DFT results

| crystal | symmetry | case | functional | remark | result |
|---|---|---|---|---|---|
| Ca5Mg4Al(101) surface | P4/mmm, tetragonal | 7.6-Å-thick slab | r2SCAN meta-GGA | doubtful | density of states within about 0.2 eV of the Fermi energy 0.873 states/eV per atom |
| Ta3Ge2 | P4/mbm, tetragonal | neutral interstitial carbon, 30 atoms per supercell | r2SCAN+D3(BJ)-ATM | - | density of states within about 0.4 eV of the Fermi energy 0.495 states/eV per atom |
| Ga4SeS3Te2 | Cm, monoclinic | - | DFT (PBEsol) | - | average volume per atom 25.9 Å³ per atom |
| CeRuSi3(100) surface | I4mm, tetragonal | 4.1-Å-thick slab | r2SCAN meta-GGA | - | density of states within about 0.2 eV of the Fermi energy 1.265 states/eV per atom |
| Ca2H3Br(10-10) surface | P-3m1, trigonal | 10.0-Å-thick slab | BLYP | - | ionization potential (IP) 3.09 eV |
| PtIn5(110) surface | I4/mcm, tetragonal | 7.0-Å-thick slab | HISS | - | workfunction 4.14 eV |
| Ru2Al3 | I4/mmm, tetragonal | bismuth at the ruthenium position, 1 out of 10 | r2SCAN meta-GGA | - | a 3.145 angstrom; length of lattice vector c 14.36 angstrom; ⟨d⟩ from the doped site to its 14 NNs 2.943 angstrom; change in cell volume per atom 5.011 % |
| Pb3CdS4(100) surface | Imm2, orthorhombic | 6.1-Å-thick slab | SG4 | - | electron affinity (EA) 4.23 eV |
| Li3Ag2Cu | Amm2, orthorhombic | - | r2SCAN meta-GGA | - | ΔE_f -0.06 eV/atom |
| Ti6ZnAs2 | P31m, trigonal | neutral titanium-on-zinc antisite defect, 54-atom cell, μ_i = μ_i(pure element) | HSE06 hybrid DFT | doubtful: it includes the strain energy of another functional's geometry | ΔE_f 1.03 eV |
| Ni2As(111) surface | Fm-3m, cubic | 9.3-Å-thick slab | HSEsol | - | density of states within about 0.2 eV of the Fermi energy 0.612 states/eV per atom |
| Ti2N2O | Cmc21 | - | r2SCAN meta-GGA | - | average volume per atom 16.4 Å³ per atom |